Calculated properties

DFT (r2SCAN) run on CaTl3 (Pm-3m) finished: 3d-projected local density of states at the Fermi level per eV per calcium atom = 0.43, 6s-projected local density of states at the Fermi level per eV per thallium atom = 0.070, 6p-projected local density of states at the Fermi level per eV per thallium atom = 0.40
hybrid DFT (HSE06) run on SrCaGe (Pnma) finished: calculated bandgap energy = 0.87 eV
hybrid DFT (HSE06) run on ordered Mg0.9375Zn0.0625O (P4/mmm) finished: calculated Eg^SOC = 6.08 eV
r2SCAN+rVV10 run on C7H3ClN4 (P21/c) finished: Vzz(Cl) = 35.1 ×10²¹ V/m², EFG asymmetry parameter η at the Cl site = 0.22, Cl quadrupolar coupling constant CQ (absolute value) = 69.3 MHz, highest Cl NQR frequency = 34.9 MHz
DFT (r2SCAN) run on Ba2Au3Al4Ge (P-4m2) finished: minimum Au–Al interatomic distance = 2.65 angstrom, minimum Al–Ge interatomic distance = 2.68 angstrom, minimum Ba–Al interatomic distance = 3.49 angstrom
DFT (r2SCAN) run on GdMgPd (P-62m) finished: m(Gd) = 7.19 μ_B
r2SCAN+rVV10 run on RbUOCl4 (C2/m) finished: oxygen 2p occupation number per atom = 4.4, O 2p-band center vs. VBM (occupied states) = -3.66 eV, chlorine 3p occupation number per atom = 5.3, Cl 3p-band center vs. VBM (occupied states) = -2.27 eV
r2SCAN+rVV10 run on CsRb2SrCl5 (Immm) finished: m*h,b = 0.90 m_e
hybrid DFT (HSE06) run on Y8Te3Se3S (R-3m) finished: calculated bandgap energy = 0.00 eV
r2SCAN+U run on Li3CrO4 (Pc) finished: opposite-spin valence band edge below the VBM = 2.38 eV, E_CBM(opposite spin) − E_CBM = 0.90 eV
DFT (r2SCAN) run on WSb2O6 (Aea2) finished: tungsten 5d occupation number per atom = 3.1, W 5d-band center vs. VBM (occupied states) = -5.11 eV, antimony 5s occupation number per atom = 1.6, Sb 5s-band center vs. VBM (occupied states) = -5.78 eV, antimony 5p occupation number per atom = 1.5, Sb 5p-band center vs. VBM (occupied states) = -3.43 eV
DFT (r2SCAN) run on CaPtAl2 (Cmcm) finished: interband ε2 at 0.5 eV = 58, interband ε2 at 0.75 eV = 42, interband ε2 at 1 eV = 22, interband ε2 at 1.25 eV = 18, interband ε2 at 1.5 eV = 18, interband ε2 at 2 eV = 9.8
DFT (r2SCAN) run on Ca3Mg5Ag (P-62m) finished: Bader partial charge averaged over Ca sites = 1.27 e, Bader partial charge averaged over Mg sites = -0.21 e, Bader partial charge averaged over Ag sites = -2.76 e
r2SCAN+U run on NaTlNiF6 (P-31c) finished: E_hull = 32 meV per atom, crystal density = 5.36 g cm⁻³, formation energy E_f calculated with spin–orbit coupling (SOC) = -2.316 eV per atom
DFT (r2SCAN) run on NiRhPt2 (P4/mmm) finished: nickel 3d occupation number per atom = 8.7, occupied Ni 3d band center relative to the Fermi level = -2.06 eV, rhodium 4d occupation number per atom = 8.2, occupied Rh 4d band center relative to the Fermi level = -2.71 eV, platinum 5d occupation number per atom = 8.9, occupied Pt 5d band center relative to the Fermi level = -3.67 eV
DFT (r2SCAN) run on Hf2FeSi2 (P4/mbm) finished: formation energy = -0.70 eV per atom
r2SCAN+rVV10 run on MnSe (P4/nmm) finished: Vzz(Mn) = 3.00 ×10²¹ V/m², EFG asymmetry parameter η at the Mn site = 0.00, Mn quadrupolar coupling constant CQ (absolute value) = 24.0 MHz, highest Mn NQR frequency = 7.19 MHz, Vzz(Se) = -3.63 ×10²¹ V/m², EFG asymmetry parameter η at the Se site = 0.00
r2SCAN+U run on Sr3LaMn2Ti2O12 (P1) finished: titanium 3d occupation number per atom = 1.9, Ti 3d-band center vs. VBM (occupied states) = -4.18 eV, oxygen 2p occupation number per atom = 5.0, O 2p-band center vs. VBM (occupied states) = -3.14 eV
DFT (r2SCAN) run on V2ReSi (Ama2) finished: formation energy = -0.59 eV per atom
r2SCAN+rVV10 run on Mo2Te3S (P3m1) finished: electron DOS effective mass = 2.1 m_e, conduction band effective density of states Nc at 300 K = 7.8e+19 cm⁻³, energy separation to the next conduction band = 0.80 eV, effective mass (holes) = 1.2 m_e, valence-band density-of-states effective mass = 1.8 m_e, effective valence band density of states (300 K) = 6.2e+19 cm⁻³
DFT (r2SCAN) run on Y4AlSi4 (C2/m) finished: real part of the relative permittivity at 633 nm = 7.2, imaginary part of the dielectric constant at a wavelength of 633 nm = 18
DFT (r2SCAN) run on Hf2AlN MAX phase finished: Vzz(Hf) = 8.09 ×10²¹ V/m², EFG asymmetry parameter η at the Hf site = 0.00, Hf quadrupolar coupling constant CQ (absolute value) = 659 MHz, highest Hf NQR frequency = 141 MHz, Vzz(Al) = -4.49 ×10²¹ V/m², EFG asymmetry parameter η at the Al site = 0.00
DFT (r2SCAN) run on Li5SbS3I2 (Pnnm), 121Sb Mössbauer spectrum finished: Sb isomer shift relative to InSb = -3.57 mm/s, e²qQ for Sb = 11.82 mm/s, Vzz(Sb) = -27.0 ×10²¹ V/m², EFG asymmetry parameter η at the Sb site = 0.02
r2SCAN+rVV10 run on C17H14N2O (P-1) finished: C44 = 5.3 GPa, C55 = 5.6 GPa, C66 = 5.5 GPa, C14 = 0.4 GPa, C15 = -4.9 GPa, C16 = 2.7 GPa